According to DFT-LDA, the (110) surface of Heusler Ni2MnSn (space group Fm-3m) (4.2 Å film) has a workfunction of 4.5 eV.
According to DFT (PBEsol), a (010)-oriented surface of Al2TiN3 (space group Pmmn, No. 59) (4.1 Å slab) has a workfunction of 2.9 eV.
At the DFT-LDA level, the (001) surface of Co4Cu (space group Immm) (6.1 Å film) shows a density of states within about 0.2 eV of the Fermi energy of 1.000 states/eV per atom, a spin polarization near EF of -68.43 % and a largest on-site spin moment of 1.793 μ_B.
According to DFT (PBE), a (100)-oriented surface of Fe2Ru (space group Fmmm, No. 69) (5.7 Å slab) has a workfunction of 4.2 eV.
At the DFT (PBEsol) level, As_{i}^0 in Ca2AsH (space group P4/mmm, No. 123) (pure-element reservoirs, 32-atom supercell) shows an E_f of 1.4 eV.
At the DFT-LDA level, a (010)-oriented slab of NiGe (thickness t ≈ 10 Å) shows a computed VBM–CBM gap of 0.0 eV.
At the DFT (PBE) level, a (110)-oriented surface of thortveitite-type Sc2Si2O7 (10.3 Å slab) shows an ionization energy of 7.2 eV.
At the AM05 level, an ultrathin sheet of AuBr shows an electron affinity χ of 3.0 eV.